compound & symmetry & case & functional & remark & result \\
\hline
Li2PtSb (lithium platinum antimonide) & F-43m & DFT-r2SCAN optimised crystal structure & PBEsol + Boltzmann transport with a constant mean free path & the same calculation in r2SCAN missed its lab check & ordinary low-field Hall coefficient R_H at 295 K (negative for electrons) 2.45 ×10⁻¹⁰ m³/C \\
SiClI3 on CsCl-type RuSi(110) terminated by both Ru and Si & - & - & rev-vdW-DF2 & this method missed its lab check on binding energies; some starts fell apart, so it may be short-lived & G_ads (harmonic), 10 Pa, 200 °C 0.11 eV; G_ads (harmonic), 10 Pa, 300 °C 0.38 eV; G_ads (harmonic), 10 Pa, 400 °C 0.64 eV \\
Ru(0001) with 4.0 F per nm² on its terrace & - & etch step *RuF3 + *F → RuF4(g) (the Ru is an adatom, and takes F from the terrace), 1.01 nm² cell & rev-vdW-DF2//r2SCAN+rVV10 & not checked against measurements; a higher saddle may lie on the way; the open-shell product is less sure & overall barrier including desorption (largest rise from any state to a later one) 4.40 eV \\
AlH(CH3)2Cl adsorbate on the Al/Ni-terminated NiAl(110) facet & - & - & rev-vdW-DF2 & some starts fell apart, so it may be short-lived & sum of net atomic Bader charges over the adsorbate -0.84 e; work function shift on adsorption at 1 adsorbate per 0.94 nm² 0.07 eV; highest unscaled harmonic adsorbate frequency ω_max 3007 1/cm \\
bare Cu(111) surface & - & reaction MoO2Cl2 → MoO2Cl* + Cl* at a full inhibitor layer of 3-hexyne (bound by hexyne → C6H9* + ½ H2; 2.7 per nm²), less one molecule per cell,, 1.48 nm² supercell & r2SCAN+rVV10 & not checked against measurements; the inhibitors move aside, over an unknown barrier & energy change of reaction from isolated reactants to adsorbed products -2.18 eV \\
freestanding (001)-oriented HfO2 thin film 8 cation layers thick, cut from the ferroelectric orthorhombic Pca2_1 phase & - & [001] polar axis, adsorbate-free, equilibrium in-plane lattice, areas and face polarity taken before relaxation & r2SCAN+rVV10 & not checked against measurements; the film left that phase as it relaxed, and what it became depends on the search & cation-plane spacing d(1–2), numbered inwards from the face at the positive end of the polarisation 2.614 Å; cation-plane spacing d(2–3), numbered inwards from the face at the positive end of the polarisation 2.676 Å; cation-plane spacing d(3–4), numbered inwards from the face at the positive end of the polarisation 2.619 Å; cation-plane spacing d(4–5), numbered inwards from the face at the positive end of the polarisation 2.660 Å; cation-plane spacing d(5–6), numbered inwards from the face at the positive end of the polarisation 2.619 Å; cation-plane spacing d(6–7), numbered inwards from the face at the positive end of the polarisation 2.676 Å \\
amorphous indium-gallium oxide (1:2 In:Ga) & - & In atom (neighbours O at 2.06, 2.07, 2.09, 2.33 and 2.40 Å; nearest metal Ga at 3.06 Å; 2.02 Å from the defect) at an O vacancy (charge +1; the missing O was bonded to 1 In and 2 Ga; nearest metals Ga at 1.8 Å, Ga at 1.9 Å, In at 2.0 Å, Ga at 3.0 Å and Ga at 3.3 Å) & DFT (r2SCAN) & not checked against measurements; a learned potential made the glass; this method's Ga and In couplings were 30 to 70% too small in two measured radicals; the isotropic part lacks core polarization; this form is never the stable one in HSE06 & isotropic hyperfine constant A_iso of ¹¹⁵In 834 MHz; ¹¹⁵In A-tensor principal value (smallest by absolute value) 811 MHz; intermediate-magnitude principal value of the ¹¹⁵In hyperfine tensor 814 MHz; largest-magnitude principal value of the ¹¹⁵In hyperfine tensor 879 MHz \\
otherwise hydrogen-terminated Ge(001) 2x1 surface & - & reaction AsH2C(CH3)3(g) → AsHC(CH3)3* + H* (dissociative adsorption) at the two atoms of one dimer (bare Ge and bare Ge), 2.56 nm² surface cell & rev-vdW-DF2//r2SCAN+rVV10 & not checked against measurements & adsorption energy before reaction (negative if bound) -1.00 eV; ΔE_rxn from the separated reactants to the product -1.68 eV \\
bare RuAl(110) surface & - & C atom (in C4H10AlO; bonded to 3 H and Al) of reacted AlMe2(OiPr) (split into C4H10AlO (on Al and Ru) and CH3 (on Ru)), coverage 1.00 × 10¹⁴ cm⁻² & RPBE ΔSCF on r2SCAN+rVV10 geometries & not checked against measurements; other products may be lower; the hole is probably overscreened in this small cell & shift in carbon 1s binding energy from that of C bonded to 3 H and Al in vapor-phase dimethylaluminum isopropoxide (DMAI), once the pre-adsorption surface work function is added -1.35 eV \\
hydroxylated α-Al2O3(0001) slab bearing 15.3 bridging OH per square nanometer of surface & - & band of the O-H stretch of weakly hydrogen-bonded OH bonded to two Al (the lower in wavenumber of 2 such; one mode per cell) at the reacting site after the step O-H* + SiMe2(NMe2)2 → O-SiMe2(NMe2)* + HNMe2, cell area 1.4 nm² & r2SCAN+rVV10 & the product may have lower forms & ⟨d⟩ of the stretching bonds 0.957 Å; Cartesian harmonic force constant k coupling the two atoms along their bond 50.5 eV/Å²; hydrogen-to-carbon distance in the hydrogen bond 2.36 Å \\
gas-phase abstraction Pt(CH3)2(cod) + CH3 → Pt(cyclo[CH2CH2CHCHCH2CHCHCH])(CH3)2 + CH4 & - & cod: 1,5-cyclooctadiene & transition-state theory with Eckart tunneling on ωB97M-V//ωB97X-D3(BJ) & not checked against measurements & log10 of the high-pressure-limit rate constant (cm³ molecule⁻¹ s⁻¹) at 100 °C -17.2; log10 of the high-pressure-limit rate constant (cm³ molecule⁻¹ s⁻¹) at 200 °C -16.5; log10 of the high-pressure-limit rate constant (cm³ molecule⁻¹ s⁻¹) at 300 °C -15.9; log10 of the high-pressure-limit rate constant (cm³ molecule⁻¹ s⁻¹) at 400 °C -15.4 \\
bare Mo(110) surface & - & reaction MoO2Cl2 → MoOCl2* + O* at a full inhibitor layer of butylphosphonic acid (bound by BuPO3H2 → PC4H10O3* + ½ H2; 5.9 per nm²), 1.54 nm² supercell & optB88-vdW//r2SCAN+rVV10 & not checked against measurements; a structure isn't fully relaxed; from a constrained structure, not a true saddle; its electronic state is in doubt; the inhibitors move aside, over an unknown barrier & apparent activation energy relative to the separated reactants 4.85 eV; shift of the transition-state energy by the inhibitor, inhibited less uninhibited surface, each at its best site 9.48 eV \\